Simulation summary

Calculations on Ag2Sb2SeS5 in Cm, monoclinic with MACE-MPA-0 (machine-learned potential) (remark: doubtful: the cell and its end members may not have kept one structure) yield an alloy formation enthalpy from the Cmcm parent compounds AgSbSe3 and AgSbS3 of 2.298 meV atom⁻¹.

Calculations on AgSbSe2S in Cmc21, orthorhombic with BLYP (remark: doubtful: it includes the strain energy of another functional's geometry) yield an alloy formation enthalpy from the Cmcm parent compounds AgSbSe3 and AgSbS3 of 9.291 meV atom⁻¹.